DFT results

## monoclinic In2Ba3As4 (C2/m)
PET-MAD-S 1.6 (machine-learned potential) results
remark: without LO-TO splitting
highest zone-center phonon frequency: 220 cm-1

## tetragonal In2CuAu6 (P42/mnm)
PET-OMat-S (machine-learned potential) results
remark: without LO-TO splitting
highest zone-center phonon frequency: 143 cm-1

## orthorhombic Al2GaCuIr2Ti3 (Amm2)
PBEsol results
remark: without LO-TO splitting
highest zone-center phonon frequency: 359 cm-1

## CaPdAlSi2 (I-4m2)
PBEsol results
remark: without LO-TO splitting
highest zone-center phonon frequency: 453 cm-1

## Ca2YGa6 (P6/mmm)
LDA results
remark: without LO-TO splitting
highest zone-center phonon frequency: 256 cm-1

## rhombohedral Li2RbSbBr6 (R-3)
MACE-MPA-0 (machine-learned potential) results
remark: without LO-TO splitting
highest zone-center phonon frequency: 270 cm-1

## orthorhombic SnZrSe4 (Imm2)
rVV10 results
remark: without LO-TO splitting
highest zone-center phonon frequency: 249 cm-1

## orthorhombic Zn5Co2La (Immm)
SevenNet-l3i5 (machine-learned potential) results
remark: without LO-TO splitting
highest zone-center phonon frequency: 250 cm-1

## hexagonal AlRuTi4N2 (P-6m2)
PET-OMAD-S (machine-learned potential) results
remark: without LO-TO splitting
highest zone-center phonon frequency: 602 cm-1

## trigonal CdPb5S6 (P-3m1)
PBEsol results
remark: without LO-TO splitting
highest zone-center phonon frequency: 239 cm-1

## rhombohedral AlCu2Ca (R3m)
SevenNet-0 (machine-learned potential) results
remark: without LO-TO splitting
highest zone-center phonon frequency: 299 cm-1

## orthorhombic iron(II) selenate (FeSeO4) (Pmn21)
SevenNet-l3i5 (machine-learned potential) results
remark: not the ground state; without LO-TO splitting
highest zone-center phonon frequency: 861 cm-1

## monoclinic In5NP2As2 (Cm)
PBEsol results
remark: without LO-TO splitting
highest zone-center phonon frequency: 493 cm-1

## tetragonal ordered Cd0.8Hg0.2Se (I-4m2)
Stillinger-Weber (force field) results
remark: without LO-TO splitting
highest zone-center phonon frequency: 257 cm-1

## LaY3In2 (Pmc21)
MACE-MPA-0 (machine-learned potential) results
remark: without LO-TO splitting
highest zone-center phonon frequency: 139 cm-1

## rhombohedral Zn2Cd3S2Te3 (R3m)
Stillinger-Weber (force field) results
remark: without LO-TO splitting
highest zone-center phonon frequency: 432 cm-1

## orthorhombic Zn5PtY6 (Cmmm)
PET-MAD-S 1.6 (machine-learned potential) results
remark: without LO-TO splitting
highest zone-center phonon frequency: 175 cm-1

## tetragonal VTi2Zr2N5 (I4mm)
PBEsol results
remark: without LO-TO splitting
highest zone-center phonon frequency: 651 cm-1

## Sr2HfBiO6 (P21/c)
PBEsol results
remark: without LO-TO splitting
highest zone-center phonon frequency: 679 cm-1

## orthorhombic Al4Au3Ca2Si2 (Cmmm)
PBEsol results
remark: without LO-TO splitting
highest zone-center phonon frequency: 391 cm-1

## tetragonal Cu2NiTi (P4/nmm)
PBEsol results
remark: without LO-TO splitting
highest zone-center phonon frequency: 291 cm-1

## tetragonal Ga4Co5Mg (P4/mmm)
PBEsol results
remark: without LO-TO splitting
highest zone-center phonon frequency: 336 cm-1

## orthorhombic CoLuH3 (Cmcm)
MACE-MPA-0 (machine-learned potential) results
remark: without LO-TO splitting
highest zone-center phonon frequency: 1512 cm-1

## Sc5Pd4Zn (P4/mmm)
PET-MAD-S 1.6 (machine-learned potential) results
remark: without LO-TO splitting
highest zone-center phonon frequency: 248 cm-1